DFT results

## orthorhombic carbon [Immm]
r²SCAN+rVV10 results
bulk modulus B0: 47 GPa
experiment: C (diamond, Fd-3m): bulk modulus 443 GPa (polycrystal, CVD diamond)

## monoclinic Ni9V2O12 [C2/m]
r²SCAN+U results
bulk modulus B0: 191 GPa

## MgZnTe2 [Pna21]
DFT-r2SCAN results
bulk modulus B0: 43 GPa

## triclinic Tm2V2O7 [P-1]
r²SCAN+U results
bulk modulus B0: 123 GPa